We ran LAK on r²SCAN geometries on a Ga atom (neighbours O at 1.80, 1.81, 1.83 and 1.93 Å; nearest metal Ga at 2.85 Å; 1.8 Å from the defect) at an O vacancy (charge +2; the missing O was bonded to 2 Ga and 1 Zn; nearest metals Ga at 1.8 Å, Zn at 2.0 Å, Ga at 2.1 Å, Ga at 3.3 Å and Ga at 3.7 Å) in low-density non-crystalline InGaZnO4 (mass density 5.53 g/cm³) (remark: such values missed their lab check; a learned potential made the glass) and found that its quadrupole coupling C_Q of ⁷¹Ga is 23.2 MHz and its field-gradient asymmetry η is 0.56.